DFT results

Y₂OSeF₂ (P6₃/m, no. 176)
functional: r²SCAN
field gradient Vzz (O): 1.36 ×10²¹ V/m²
field gradient's asymmetry (O): 0.12
quadrupole coupling size (O): 0.842 MHz
highest NQR line (O): 0.252 MHz
field gradient Vzz (Se): -5.02 ×10²¹ V/m²
field gradient's asymmetry (Se): 0.57

Ba₂RhZn₆ (P3̄m1, no. 164)
functional: r²SCAN
resistivity times mean free path along worst axis: 19.5 ×10⁻¹⁶ Ω m²

Li4TiTe3O12 (P2)
functional: r²SCAN
volume: 11.2 Å³ per atom

BiAsO₃ (P2₁/c, no. 14)
functional: r²SCAN
volume: 16.1 Å³ per atom

NaV₅S₈ (Cm, no. 8)
functional: r²SCAN
energy above hull: 14 meV/atom
cohesive energy: 4.68 eV/atom
density: 3.53 g/cm³

Cu₃Au₇ (C2/m, no. 12)
functional: r²SCAN
mean Bader basin volume (Cu): 11.3 Å³
mean Bader basin volume (Au): 17.8 Å³

NaAg₂InCl₆ (R3, no. 146)
functional: r2SCAN+rVV10
nearest neighbours (In–Cl): 2.53 Å
nearest neighbours (Ag–Cl): 2.63 Å
nearest neighbours (Na–Cl): 2.70 Å

Li2EuGeSe3S (Cm)
functional: r²SCAN
nearest neighbours (Ge–S): 2.22 Å
nearest neighbours (Ge–Se): 2.36 Å
nearest neighbours (Li–S): 2.46 Å
nearest neighbours (Eu–S): 3.15 Å